{"compound": "ordered Zr0.5Ti0.5SeTe", "system": "Te_Se⁰ defect in a sheet, 36-atom supercell, elemental reference states", "method": "PET-MAD-S 1.6 (machine-learned potential)", "E_f [eV]": 0.74}
{"compound": "SrAg3Ga2", "space_group": "P-1", "system": "neutral C interstitial, 24-atom cell, from the pure elements", "method": "vdW-DF-cx", "remark": "doubtful: it includes the strain energy of another functional's geometry", "E_f [eV]": 2.77}
{"compound": "Ca2Pt4Zn3Ga", "space_group": "P-4m2", "system": "neutral Pt vacancy (site 1 of 3), 30-atom cell, from the pure elements", "method": "AM05", "remark": "doubtful: it includes the strain energy of another functional's geometry", "E_f [eV]": 1.93}
{"compound": "tetragonal GeP", "space_group": "I4mm", "system": "neutral Ge-on-P antisite, 32-atom cell, Ge-rich", "method": "PET-OMat-S (machine-learned potential)", "E_f [eV]": 0.67}
{"compound": "W-Ni compound WNi2", "space_group": "P6/mmm", "system": "C_i⁰ defect, 36-atom cell, Ni-rich growth conditions", "method": "AM05", "remark": "doubtful: it includes the strain energy of another functional's geometry", "E_f [eV]": 0.24}
{"compound": "ordered Cd0.4Zn0.6S0.4Se0.6", "space_group": "Imm2", "system": "S_Se⁰ defect (next to 4 Zn), 30-atom supercell, elemental reference states", "method": "optPBE-vdW", "remark": "doubtful: it includes the strain energy of another functional's geometry", "E_f [eV]": -0.48}
{"compound": "Ti-Nb-Mo compound TiNb5Mo6", "space_group": "Immm", "system": "V_Nb⁰ defect (site 2 of 3), 24-atom supercell, elemental reference states", "method": "MACE-MPA-0 (machine-learned potential)", "E_f [eV]": 4.24}
{"compound": "ordered Mg0.125Cd0.75Zn0.125Se", "space_group": "I-4m2", "system": "V_Cd⁰ defect, 32-atom supercell, elemental reference states", "method": "DFT-LDA", "remark": "doubtful: it includes the strain energy of another functional's geometry", "E_f [eV]": 3.53}
{"compound": "ordered PbSnSe0.75Te1.25", "space_group": "Cm", "system": "V_Pb⁰ defect (site 1 of 3), 32-atom supercell, elemental reference states", "method": "GAM", "remark": "doubtful: it includes the strain energy of another functional's geometry", "E_f [eV]": 0.86}
{"compound": "Zr3RhNiAuZn3", "space_group": "P3", "system": "Au_Zr⁰ defect, 27-atom supercell, elemental reference states", "method": "r2SCAN+rVV10", "remark": "doubtful: it includes the strain energy of another functional's geometry", "E_f [eV]": 1.72}
{"compound": "Hf2AlN MAX phase", "system": "Al_Hf⁰ defect, 32-atom supercell, elemental reference states", "method": "GGA-PBEsol", "E_f [eV]": 2.20}
{"compound": "TiSn2PtS8 (titanium tin platinum sulfide)", "space_group": "P2/m", "system": "V_S⁰ defect (next to 1 Pt and 2 Sn), 24-atom supercell, elemental reference states", "method": "r²SCAN", "remark": "doubtful: it includes the strain energy of another functional's geometry", "E_f [eV]": 1.61}
{"compound": "Fe-Ni compound Fe7Ni", "space_group": "R-3m", "system": "V_Fe⁰ defect (site 1 of 4), 32-atom cell, Fe-rich growth conditions", "method": "r²SCAN", "remark": "doubtful: it includes the strain energy of another functional's geometry", "E_f [eV]": 2.09}
{"compound": "MgYPd5P2 (magnesium yttrium palladium phosphide)", "space_group": "P4/mmm", "system": "V_Pd⁰ defect (14-fold site), 36-atom supercell, elemental reference states", "method": "r2SCAN+rVV10", "E_f [eV]": 1.94}
{"compound": "NbMo8", "space_group": "I4/mmm", "system": "neutral Nb-on-Mo antisite (next to 8 Mo), 27-atom cell, Nb-rich", "method": "HSE", "remark": "doubtful: it includes the strain energy of another functional's geometry", "E_f [eV]": -0.45}
{"compound": "CsRbPtC2 (cesium rubidium platinum carbide)", "space_group": "P3m1", "system": "Cs_Rb⁰ defect, 30-atom supercell, elemental reference states", "method": "HSE", "remark": "doubtful: it includes the strain energy of another functional's geometry", "E_f [eV]": -0.03}
{"compound": "Y5Bi4S (yttrium bismuth sulfide)", "space_group": "I4/m", "system": "S_Bi⁰ defect, 30-atom supercell, elemental reference states", "method": "r2SCAN+SOC", "remark": "doubtful: it includes the strain energy of another functional's geometry", "E_f [eV]": -1.76}
{"compound": "TaMo3Se6Te2", "space_group": "Cm", "system": "V_Te⁰ defect (next to 1 Mo and 2 Ta), 24-atom supercell, elemental reference states", "method": "r2SCAN+rVV10", "E_f [eV]": 2.05}
{"compound": "InGaAlSb3 (indium gallium aluminum antimonide)", "space_group": "P3m1", "system": "V_In⁰ defect (site 2 of 2), 36-atom supercell, elemental reference states", "method": "r²SCAN", "remark": "doubtful", "E_f [eV]": 2.26}
{"compound": "ordered Ba2AsCl0.5I0.5", "space_group": "P2/m", "system": "Cl_As⁰ defect (site 1 of 2), 32-atom supercell, elemental reference states", "method": "r²SCAN", "E_f [eV]": -0.63}
{"compound": "ordered Hf0.5Zr1.5SnN", "space_group": "P3m1", "system": "V_N⁰ defect (next to 3 Hf and 3 Zr), 32-atom supercell, elemental reference states", "method": "r²SCAN", "remark": "doubtful", "E_f [eV]": 3.61}
{"compound": "Y5SbBi4", "space_group": "Immm", "system": "V_Bi⁰ defect (site 1 of 2), 30-atom supercell, elemental reference states", "method": "SevenNet-l3i5 (machine-learned potential)", "E_f [eV]": 2.50}
{"compound": "Nd-Tl compound NdTl3", "space_group": "Pm-3m", "system": "V_Nd⁰ defect, 32-atom cell, Nd-rich growth conditions", "method": "GGA-PBEsol", "E_f [eV]": 2.47}
{"compound": "ordered Si0.5Ge2.5N4", "space_group": "Pm", "system": "Si_Ge⁰ defect (site 2 of 5), 28-atom supercell, elemental reference states", "method": "r²SCAN", "E_f [eV]": -2.61}
{"compound": "BaSn2O3 (barium tin oxide)", "space_group": "Pnna", "system": "V_Sn⁰ defect, 24-atom supercell, elemental reference states", "method": "r²SCAN", "E_f [eV]": 3.00}
{"compound": "Nb-In compound Nb15In", "space_group": "Pm-3m", "system": "N_i⁰ defect, 32-atom cell, Nb-rich growth conditions", "method": "GGA-PBEsol", "E_f [eV]": -2.26}
{"compound": "TaIr2Cu", "space_group": "I4/mmm", "system": "neutral Cu vacancy, 32-atom cell, from the pure elements", "method": "HSE", "remark": "doubtful: it includes the strain energy of another functional's geometry", "E_f [eV]": 1.86}
{"compound": "In2TeS4", "space_group": "I4/m", "system": "V_Te⁰ defect, 28-atom supercell, elemental reference states", "method": "SCAN", "remark": "doubtful: it includes the strain energy of another functional's geometry", "E_f [eV]": 2.29}
{"compound": "ordered Ga0.5Al0.5P0.75Sb0.25", "space_group": "Amm2", "system": "V_Ga⁰ defect (next to 2 P and 2 Sb), 32-atom supercell, elemental reference states", "method": "GGA-PBEsol", "E_f [eV]": 1.91}
{"compound": "Hf2RhNiCu2Al2", "space_group": "P-4m2", "system": "neutral Hf-on-Rh antisite, 32-atom cell, from the pure elements", "method": "r2SCAN-L", "remark": "doubtful: it includes the strain energy of another functional's geometry", "E_f [eV]": 3.90}
{"compound": "Nb-W compound NbW7", "space_group": "R-3m", "system": "V_Nb⁰ defect, 32-atom cell, Nb-rich growth conditions", "method": "HSE", "remark": "doubtful: it includes the strain energy of another functional's geometry", "E_f [eV]": 4.80}
{"compound": "BeCdSe2 (beryllium cadmium selenide)", "space_group": "I-42d", "system": "Li_i⁰ defect, 32-atom supercell, elemental reference states", "method": "MACE-MPA-0 (machine-learned potential)", "E_f [eV]": -0.14}